Computed values

K3OCl [Pm-3m] by PBE0 → calculated direct band gap 3.081 eV
mercury(I) chloride [I4/mmm], at the lattice parameters of HgBr by LDA (remark: without LO-TO splitting) → highest Γ-point phonon frequency 268 cm⁻¹ [experimental value: unstrained HgCl (I4/mmm): highest zone-centre phonon 270 cm⁻¹ (A1g symmetric Hg-Cl stretch, Raman)]
Zr2SiGeTe8 [Pmmm] by PET-OMat-S (machine-learned potential) (remark: without LO-TO splitting) → highest Γ-point phonon frequency 258 cm⁻¹
Al5CuNi3Rh [P4mm] by revTPSS → D(E) averaged from about 0.2 eV below to about 0.2 eV above EF 0.358 states/eV per atom
titanium(II) sulfide [P-6m2], +2% [0001] uniaxial strain by PBEsol → mean Fermi speed 2.446 10⁵ m/s, E_strain 4.936 meV per atom, tension-positive uniaxial stress 5.609 GPa
titanium monosilicide [Cmmm] by LAK → cell volume per atom 15 Å3/atom
Ge5SiN8 [R-3m] by r²SCAN → calculated VBM–CBM gap 2.6 eV
Cs2YAgCl6 [P4/mmm], P4/mmm order with 33% unlike pairs by HSE06@PBE → calculated VBM–CBM gap 2.1 eV